First-principles data

Mn2PI in Cm was studied in DFT-PBE, where its magnetic moment equals 0.00 μB per atom.
ScFeGe in No. 189 (spin-polarized, FM) was studied in DFT (LDA), where its magnetic moment equals 0.51 μB per atom.